Simulation summary

- tetragonal SrRhGeSi2 (#107), Ga on the Si site, site fraction 1/10: r2SCAN meta-GGA lattice constant c 10.31 angstrom, doped-site bond distance d_avg, averaged over the 4 nearest neighbours 2.595 angstrom, per-atom volume change ΔV/V0 0.660 %